Calculated properties

According to r²SCAN+rVV10, the band of the torsion of CH3 bonded to N (one mode per cell) at the reacting site after the step Hf(NEtMe)4 → Hf(NEtMe)3* + NEtMe* on bare Si(100), with buckled dimers (p(2×2)) (1.2 nm² cell) (remark: the product may have lower forms) has a harmonic wavenumber of 324 cm-1.
According to RPBE//rev-vdW-DF2, CH3CCCCH3* on Al/Ni-terminated NiAl(110) (remark: the same calculation in rev-vdW-DF2 missed its lab check) has a formation energy (against CH4(g) and H2(g)) of 6.93 eV.
According to HSE06-D3(BJ)//r²SCAN+rVV10, the etch step (*Ge)SiF3 + H(g) → *Ge• + SiHF3(g) (H• breaking the last Si-Ge back bond, from the Si side; once the site has reacted with 2 F2) on Si0.5Ge0.5(100)(2×1) with one F per dimer atom (at a site where one Si atom starts bonded to F at 1.56, F at 1.59, F at 1.59, Ge at 2.36 Å, 1.22 nm² cell) (remark: not checked against measurements; one random arrangement of the alloy) has an adsorption energy before reaction (negative if bound) of -0.03 eV and a reaction energy (from the separated reactants to the separated products) of -1.59 eV.
According to scalar-relativistic LDA, the zirconium–thallium neutral-atom pair in isolation (lowest electronic state found, relative to the separate atoms) (remark: not checked against measurements; lacks spin-orbit coupling, which matters here) has an interaction energy (1.8 Å apart) of 9.596 eV, an interaction energy (2 Å apart) of 3.004 eV, an interaction energy (2.2 Å apart) of 0.086 eV, an interaction energy (2.4 Å apart) of -1.490 eV and an interaction energy (2.6 Å apart) of -2.113 eV.